Computed values

NV⁻ center in diamond with Si at the back site under (+0.1, +0.1, 0)% strain (0.53% ¹³C, 10% ²⁹Si) / r2SCAN broken-symmetry total energies / zero-spin state above the triplet 0.25 eV
NV⁻ in 3C-SiC with cap Ge, 1.3% ¹³C and 3.9% ²⁹Si / r2SCAN broken-symmetry total energies / zero-spin state above the triplet 0.18 eV
NV⁻ in 3C-SiC at (+1.2, +1.2, 0)% strain, 3% ¹³C and 0.58% ²⁹Si / r2SCAN with broken-symmetry determinants / zero-spin state above the triplet 0.19 eV